Simulation summary

Crystal & System & Theory & tr(ε^S)/3 (static, relative) & κ along the long axis a (static, fixed strain) & ε$_b$ at fixed strain (static) & low-frequency dielectric constant along [001], the polar axis, at constant strain \\
\hline
polar orthorhombic (Pca21) Hf$_{0.5}$Zr$_{0.5}$O$_2$ with Y on 3.12% of the cation sites and Ta on 3.12% of the cation sites & σ = 0, single SQS configuration, Hf$_{15}$Zr$_{15}$YTaO$_{64}$ & r2SCAN+rVV10 & 23.1 & 20.3 & 25.1 & 24.1 \\